DFT results

When In4Rh6NbTi [#65] is calculated with PET-MAD-S 1.6 (machine-learned potential) (remark: doubtful: it relaxed to a cell whose proportions differ from the given one's by over 8%; without LO-TO splitting), the top optical phonon is 262 cm-1. We ran PET-OMat-S (machine-learned potential) on SnCr4 [#87] (remark: without LO-TO splitting) and found that its top optical phonon is 295 cm-1. When La4Ge2SSe [#65] is calculated with PET-OMAD-S (machine-learned potential) (remark: without LO-TO splitting), the top optical phonon is 205 cm-1. When AgCo2 [#139] is calculated with r²SCAN (remark: doubtful: it relaxed to a cell whose proportions differ from the given one's by over 8%; without LO-TO splitting), the top optical phonon is 270 cm-1.